Computed values

## a-HfO2 with OH coverage of 6.7 nm⁻², surface Hf atom (bonded to 6 O, and to O of the adsorbate; 3.1 Å below the adsorbate-free surface's top heavy atom) beside reacted hexafluoroacetylacetone (enol) (split into C5HF6O2 (on Hf) and H (on O)), coverage 0.84 per nm²
PBEsol ΔSCF on r2SCAN+rVV10 geometries results
remark: its lab check passed, but had no case like this; one small patch, and a learned potential made the glass; its calibration, in a metal, may not carry over; other products may be lower; less sure for a transition metal in a compound
core-level Hf 4f7/2 binding energy (from the vacuum level of the adsorbate-free surface, calibrated to one measured line): 20.78 eV

## α-cristobalite SiO2(101) with 4.9 single silanols per nm², Hf atom (in C10H25HfN2O; bonded to O and 2 N, and to 2 O of the surface) of the adsorbed product of the step O-Hf(NEtMe)3* + tBuOH → O-Hf(NEtMe)2(OtBu)* + HNEtMe (earlier: Hf(NEtMe)4 binds at O-H and loses NEtMe as HNEtMe), coverage 0.61 per nm²
r2SCAN ΔSCF on r2SCAN+rVV10 geometries results
remark: its lab check passed, but had no case like this; its calibration, in a metal, may not carry over; the product may have lower forms; less sure for a transition metal in a compound
core-level Hf 4f7/2 binding energy (from the vacuum level of the adsorbate-free surface, calibrated to one measured line): 21.11 eV

## bare Ru(0001) surface, Hf atom (bonded to 12 C) of intact adsorbed HfCp2Me2, coverage 0.99 per nm²
PBEsol ΔSCF on r2SCAN+rVV10 geometries results
remark: its lab check passed, but had no case like this; its calibration, in a metal, may not carry over; at best metastable, as a reacted form is lower; a charge-transfer final state, so the main line may lie higher; less sure for a transition metal in a compound
core-level Hf 4f7/2 binding energy (from the Fermi level, calibrated to one measured line): 15.57 eV

## bare GaAs(110), Hf atom (in C6H18HfN3; bonded to 3 N, and to 2 As of the surface) of the adsorbed product of the step Hf(NMe2)4 → Hf(NMe2)3* + NMe2*, coverage 0.74 per nm²
PBEsol ΔSCF on r2SCAN+rVV10 geometries results
remark: its lab check passed, but had no case like this; its calibration, in a metal, may not carry over; the product may have lower forms; less sure, as electrons probably drifted into a level that the hole pulls down; less sure for a transition metal in a compound
core-level Hf 4f7/2 binding energy (from the vacuum level of the adsorbate-free surface, calibrated to one measured line): 20.51 eV

## bare β-Si3N4 (0001) surface, Hf atom (in Cl3Hf; bonded to 3 Cl, and to 3 N of the surface) of the adsorbed product of the step HfCl4 → HfCl3* + Cl*, coverage 0.67 per nm²
PBEsol ΔSCF on r2SCAN+rVV10 geometries results
remark: its lab check passed, but had no case like this; the surface is metastable, as it has a lower form; its calibration, in a metal, may not carry over; the product may have lower forms; less sure, as electrons probably drifted into a level that the hole pulls down; less sure for a transition metal in a compound
core-level Hf 4f7/2 binding energy (from the vacuum level of the adsorbate-free surface, calibrated to one measured line): 22.45 eV

## bare Ir(111) surface, Hf atom (bonded to 3 N and 5 C) of intact adsorbed HfCp(NMe2)3, coverage 0.98 per nm²
RPBE ΔSCF on r2SCAN+rVV10 geometries results
remark: its lab check passed, but had no case like this; its calibration, in a metal, may not carry over; less sure for a transition metal in a compound
core-level Hf 4f7/2 binding energy (from the Fermi level, calibrated to one measured line): 15.83 eV

## gaseous hafnium tetrafluoride (HfF4), Hf atom (bonded to 4 F), isolated molecule
RPBE ΔSCF on r2SCAN+rVV10 geometries results
remark: its lab check passed, but lacked some of these elements; its calibration, in a metal, may not carry over; less sure for a transition metal in a compound
core-level Hf 4f7/2 binding energy (from the vacuum level, calibrated to one measured line): 24.80 eV

## bare Ge(100) p(2×2) surface with tilted dimers, Hf atom (bonded to 4 Cl, and to Ge of the surface) of intact adsorbed HfCl4, coverage 0.78 per nm²
PBEsol ΔSCF on r2SCAN+rVV10 geometries results
remark: its lab check passed, but had no case like this; its calibration, in a metal, may not carry over; less sure, as electrons probably drifted into a level that the hole pulls down; less sure for a transition metal in a compound
core-level Hf 4f7/2 binding energy (from the vacuum level of the adsorbate-free surface, calibrated to one measured line): 21.08 eV

## bare Mo(110), Hf atom (in C6H18HfN3; bonded to 3 N, and to 2 Mo of the surface) of the adsorbed product of the step Hf(NMe2)4 → Hf(NMe2)3* + NMe2*, coverage 0.89 per nm²
r2SCAN ΔSCF on r2SCAN+rVV10 geometries results
remark: its lab check passed, but had no case like this; its calibration, in a metal, may not carry over; the product may have lower forms; less sure for a transition metal in a compound
core-level Hf 4f7/2 binding energy (from the Fermi level, calibrated to one measured line): 14.92 eV

## bare W(110) surface, Hf atom (bonded to 4 I, and to 4 W of the surface) of intact adsorbed HfI4, coverage 0.88 per nm²
PBEsol ΔSCF on r2SCAN+rVV10 geometries results
remark: its lab check passed, but had no case like this; partly dissociated, with a bond stretched by over 18%; its calibration, in a metal, may not carry over; less sure for a transition metal in a compound
core-level Hf 4f7/2 binding energy (from the Fermi level, calibrated to one measured line): 14.93 eV

## bare NiAl(110), Hf atom (bonded to 4 Cl, and to Ni of the surface) of intact adsorbed HfCl4, coverage 1.08 per nm²
r2SCAN ΔSCF on r2SCAN+rVV10 geometries results
remark: its lab check passed, but had no case like this; its calibration, in a metal, may not carry over; less sure for a transition metal in a compound
core-level Hf 4f7/2 binding energy (from the Fermi level, calibrated to one measured line): 16.01 eV

## hydroxylated (-111) face of monoclinic-phase ZrO2 bearing 4.5 bridging OH groups per square nanometer, Hf atom (in C7H12HfNO; bonded to O, N and 5 C, and to 2 O of the surface) of the adsorbed product of the step O-Hf(C5H5)(NMe2)2* + H2O → O-Hf(C5H5)(NMe2)(OH)* + HNMe2 (earlier: HfCp(NMe2)3 binds at O-H and loses NMe2 as HNMe2), coverage 0.75 per nm²
HSE06 ΔSCF on r2SCAN+rVV10 geometries results
remark: its lab check passed, but had no case like this; its calibration, in a metal, may not carry over; the product may have lower forms; less sure for a transition metal in a compound
core-level Hf 4f7/2 binding energy (from the vacuum level of the adsorbate-free surface, calibrated to one measured line): 20.74 eV

## AlN(10-10) with coadsorbed NH2 and H, one on each first-layer Al and N atom, respectively, Hf atom (bonded to 4 Cl, and to 2 N of the surface) of intact adsorbed HfCl4, coverage 1.08 per nm²
HSE06 ΔSCF on r2SCAN+rVV10 geometries results
remark: its lab check passed, but had no case like this; its calibration, in a metal, may not carry over; less sure for a transition metal in a compound
core-level Hf 4f7/2 binding energy (from the vacuum level of the adsorbate-free surface, calibrated to one measured line): 21.01 eV

## hydroxylated α-Al2O3(0001) slab carrying 15.3 bridging OH groups per square nanometer of surface, Hf atom (in ClHf; bonded to Cl, and to 3 O of the surface) of the adsorbed product of the step O-H* + (O)2HfCl2* → (O)3HfCl* + HCl (earlier: HfCl4 binds at O-H and loses Cl as HCl, then the grafted group loses Cl as HCl to another O-H), coverage 0.73 per nm²
PBEsol ΔSCF on r2SCAN+rVV10 geometries results
remark: its lab check passed, but had no case like this; its calibration, in a metal, may not carry over; the product may have lower forms; less sure for a transition metal in a compound
core-level Hf 4f7/2 binding energy (from the vacuum level of the adsorbate-free surface, calibrated to one measured line): 19.86 eV

## dimerized Si(100) (2×1) fully covered by OH/H pairs, one per dimer, with the OH groups in line along one side of the row, Hf atom (in C6H16HfN2; bonded to 2 N, and to 2 O of the surface) of the adsorbed product of the step O-H* + O-Hf(NEtMe)3* → (O)2Hf(NEtMe)2* + HNEtMe (earlier: Hf(NEtMe)4 binds at O-H and loses NEtMe as HNEtMe), coverage 0.85 per nm²
r2SCAN ΔSCF on r2SCAN+rVV10 geometries results
remark: its lab check passed, but had no case like this; its calibration, in a metal, may not carry over; the product may have lower forms; less sure, as electrons probably drifted into a level that the hole pulls down; less sure for a transition metal in a compound
core-level Hf 4f7/2 binding energy (from the vacuum level of the adsorbate-free surface, calibrated to one measured line): 20.25 eV